Q: What does DFT-r2SCAN give for the magnesium platinum phosphide MgPt₅P [P4/mmm]?
A: The L* is 83, the CIELAB a* is 0.00, the CIE b* is -1 and the C* is 1.

Q: What does DFT-r2SCAN give for intermetallic Ba₅Sr₆ [Immm]?
A: The Ba 5d PDOS at EF (states/eV/Ba atom) is 0.77 and the Sr 4d PDOS at EF (states/eV/Sr atom) is 0.59.